First-principles data

RPBE ΔSCF on r2SCAN+rVV10 geometries gives a surface Ru atom (bonded to H and 9 Ru; level with the adsorbate-free surface's top heavy atom; one of 2 alike) beside reacted B2H6 (split into B2H5 (on Ru) and H (on Ru)) on bare Ru(0001) surface (coverage 0.99 per nm²) (remark: its lab check passed, but had no case like this; other products may be lower) a Ru 3d5/2 core-level binding energy relative to E_F (calibrated against one experimental peak) of 279.63 eV and a ruthenium 3d5/2 core-electron binding energy shift (ΔCEBE) from the same level in the substrate of -0.36 eV.